Simulation summary

Calculations on a (100)-oriented ScZr4N surface in C2/c with RPBE yield an energy of hydrogen adsorption with the revised Perdew–Burke–Ernzerhof (RPBE) functional of -1.072 eV.
Calculations on the (110) surface of Hf5Te4 in I4/m with RPBE yield an energy of hydrogen adsorption with the revised Perdew–Burke–Ernzerhof (RPBE) functional of -0.08 eV.
Calculations on ZrW2 in Fd-3m with RPBE (remark: −0.99 eV and −0.71 eV on other faces) yield an energy of hydrogen adsorption with the revised Perdew–Burke–Ernzerhof (RPBE) functional of -0.96 eV.
Calculations on a (113)-oriented Pt4Si surface in P4/nmm with RPBE yield an energy of hydrogen adsorption with the revised Perdew–Burke–Ernzerhof (RPBE) functional of -0.494 eV, a DFT-RPBE CO adsorption energy of -1.64 eV and a RPBE adsorption energy of H relative to that of CO of 1.15 eV.
Calculations on a (100)-oriented Zr3Fe2Si3 surface in Cmcm (slab: large) with RPBE yield an energy of hydrogen adsorption with the revised Perdew–Burke–Ernzerhof (RPBE) functional of -0.98 eV.
With RPBE, we obtain for a (100)-oriented CuZnAuSiSe2S2 surface in P2_1 an energy of hydrogen adsorption with the revised Perdew–Burke–Ernzerhof (RPBE) functional of 0.86 eV.
With RPBE, we obtain for a (110)-oriented surface of telluropalladinite (Pd9Te4) an energy of hydrogen adsorption with the revised Perdew–Burke–Ernzerhof (RPBE) functional of 0.06 eV, a DFT-RPBE OOH adsorption energy of 4.45 eV and a RPBE adsorption energy of H relative to that of OOH of -4.39 eV.
With RPBE, we obtain for a (11-22)-oriented Nb2Mn3Al surface in P6_3/mmc an energy of hydrogen adsorption with the revised Perdew–Burke–Ernzerhof (RPBE) functional of -0.85 eV, an energy of chlorine adsorption with the revised Perdew–Burke–Ernzerhof (RPBE) functional of -2.00 eV and a ΔE_H* − ΔE_Cl* (RPBE) of 1.15 eV.
Calculations on a (110)-oriented triiron silicide surface in Fm-3m with RPBE yield an energy of hydrogen adsorption with the revised Perdew–Burke–Ernzerhof (RPBE) functional of -0.71 eV, an energy of sulfur adsorption with the revised Perdew–Burke–Ernzerhof (RPBE) functional of -2.31 eV and a ΔE_H* − ΔE_S* (RPBE) of 1.61 eV.
With RPBE, we obtain for a (100)-oriented ZrSb surface in P2_13 an energy of hydrogen adsorption with the revised Perdew–Burke–Ernzerhof (RPBE) functional of -0.40 eV, an energy of chlorine adsorption with the revised Perdew–Burke–Ernzerhof (RPBE) functional of -1.77 eV and a ΔE_H* − ΔE_Cl* (RPBE) of 1.37 eV.
With RPBE, we obtain for a (111)-oriented fcc iridium surface in Fm-3m an energy of hydrogen adsorption with the revised Perdew–Burke–Ernzerhof (RPBE) functional of -0.31 eV, a DFT-RPBE OH adsorption energy of 0.71 eV and a RPBE adsorption energy of H relative to that of OH of -1.02 eV.
With RPBE, we obtain for the (11-20) surface of Mo2Fe3Si in P63/mmc an energy of hydrogen adsorption with the revised Perdew–Burke–Ernzerhof (RPBE) functional of -0.62 eV.
Calculations on a (010)-oriented Nd3Cu2Ga3 surface in Cmcm with RPBE yield an energy of hydrogen adsorption with the revised Perdew–Burke–Ernzerhof (RPBE) functional of -0.25 eV.
Calculations on a (20-1)-oriented Ir2Ga5 surface in C2/c with RPBE yield an energy of hydrogen adsorption with the revised Perdew–Burke–Ernzerhof (RPBE) functional of -0.227 eV, a DFT-RPBE CO adsorption energy of -1.52 eV and a RPBE adsorption energy of H relative to that of CO of 1.29 eV.
Calculations on pentacopper silicide in R32 (slab: large) with RPBE yield an energy of hydrogen adsorption with the revised Perdew–Burke–Ernzerhof (RPBE) functional of -0.166 eV.
With RPBE, we obtain for the (0001) surface of Pd3Te4 in R-3m an energy of hydrogen adsorption with the revised Perdew–Burke–Ernzerhof (RPBE) functional of 0.30 eV, a DFT-RPBE OOH adsorption energy of 4.192 eV and a RPBE adsorption energy of H relative to that of OOH of -3.89 eV.
Calculations on a (001)-oriented NaMn2N3 surface in Cmc2_1 with RPBE yield an energy of hydrogen adsorption with the revised Perdew–Burke–Ernzerhof (RPBE) functional of -0.28 eV.
Calculations on a (001)-oriented Dy3Rh2Ga9 surface in Immm with RPBE yield an energy of hydrogen adsorption with the revised Perdew–Burke–Ernzerhof (RPBE) functional of -0.16 eV, a DFT-RPBE OH adsorption energy of -1.11 eV and a RPBE adsorption energy of H relative to that of OH of 0.95 eV.
With RPBE, we obtain for a (010)-oriented Tb2Rh3Sn5 surface in Cmc2_1 an energy of hydrogen adsorption with the revised Perdew–Burke–Ernzerhof (RPBE) functional of -0.10 eV, a DFT-RPBE CO adsorption energy of -1.249 eV and a RPBE adsorption energy of H relative to that of CO of 1.15 eV.
Calculations on a (001)-oriented ordered Hf0.5Ti0.5Se2 surface in P2/m with RPBE yield an energy of hydrogen adsorption with the revised Perdew–Burke–Ernzerhof (RPBE) functional of 0.92 eV.
With RPBE, we obtain for the (001) surface of Bi5Se5S2 in C2/m (remark: relaxed again to a c axis 8% longer than its try's) an energy of hydrogen adsorption with the revised Perdew–Burke–Ernzerhof (RPBE) functional of 0.40 eV, a DFT-RPBE OH adsorption energy of 0.14 eV and a RPBE adsorption energy of H relative to that of OH of 0.27 eV.
With RPBE, we obtain for a (121)-oriented Co4Pt surface in I4/m an energy of hydrogen adsorption with the revised Perdew–Burke–Ernzerhof (RPBE) functional of -0.38 eV, a DFT-RPBE OH adsorption energy of -0.11 eV and a RPBE adsorption energy of H relative to that of OH of -0.27 eV.
With RPBE, we obtain for a (001)-oriented HfZr4N4 surface in I4/m an energy of hydrogen adsorption with the revised Perdew–Burke–Ernzerhof (RPBE) functional of -0.48 eV.
With RPBE, we obtain for the (0001) surface of MgMn6Sn6 in P6/mmm an energy of hydrogen adsorption with the revised Perdew–Burke–Ernzerhof (RPBE) functional of -0.55 eV, a DFT-RPBE OH adsorption energy of -0.25 eV and a RPBE adsorption energy of H relative to that of OH of -0.30 eV.
With RPBE, we obtain for a (100)-oriented Gd3BiO3 surface in C2/m an energy of hydrogen adsorption with the revised Perdew–Burke–Ernzerhof (RPBE) functional of -0.39 eV, an energy of sulfur adsorption with the revised Perdew–Burke–Ernzerhof (RPBE) functional of -2.00 eV and a ΔE_H* − ΔE_S* (RPBE) of 1.61 eV.
Calculations on a (11-20)-oriented Tm2Pd3In surface in P-3m1 with RPBE yield an energy of hydrogen adsorption with the revised Perdew–Burke–Ernzerhof (RPBE) functional of -0.35 eV.
With RPBE, we obtain for a (111)-oriented MgPd6Sb surface in Fm-3m (slab: large) an energy of hydrogen adsorption with the revised Perdew–Burke–Ernzerhof (RPBE) functional of -0.50 eV.
With RPBE, we obtain for the (100) surface of spinel LiTi2O4 in Fd-3m an energy of hydrogen adsorption with the revised Perdew–Burke–Ernzerhof (RPBE) functional of 0.074 eV.
Calculations on a (010)-oriented TbSnGe surface in Cmcm with RPBE yield an energy of hydrogen adsorption with the revised Perdew–Burke–Ernzerhof (RPBE) functional of -0.09 eV.
With RPBE, we obtain for a (001)-oriented Gd2Ni2Al surface in Immm an energy of hydrogen adsorption with the revised Perdew–Burke–Ernzerhof (RPBE) functional of -0.35 eV, a DFT-RPBE CO adsorption energy of -1.177 eV and a RPBE adsorption energy of H relative to that of CO of 0.83 eV.
Calculations on the (010) surface of BaZnOSe in Cmcm with RPBE yield an energy of hydrogen adsorption with the revised Perdew–Burke–Ernzerhof (RPBE) functional of 1.94 eV.
With RPBE, we obtain for the (112) surface of Cu6Sn5 in C2/c an energy of hydrogen adsorption with the revised Perdew–Burke–Ernzerhof (RPBE) functional of 0.08 eV, an energy of oxygen adsorption with the revised Perdew–Burke–Ernzerhof (RPBE) functional of 0.92 eV and a ΔE_H* − ΔE_O* (RPBE) of -0.84 eV.